Crystal  System  Method  Remark  net Cu GPC at 400 °C [atoms/nm²]
thermal atomic layer deposition of copper on Cu(111) from Cu(hfac)(cod) and HCHO, dosed in that order  doses: 10 Pa for 2 s then 100 Pa for 10 s, with 5 s purges, cod: 1,5-cyclooctadiene, hfac: hexafluoroacetylacetonate  a mean-field microkinetic model on optB88-vdW//rev-vdW-DF2 (worse than guessing on published processes)  this model missed its lab check; the precursor already loosens a ligand as it lands; the model has no sink for the precursor's carbon, so any that stays limits growth; no growth of Cu, with solid C favoured; that may be false, as this functional puts deposition too far uphill; not yet steady; a gap in growth may be false, as a full layer can jam in the model  0.047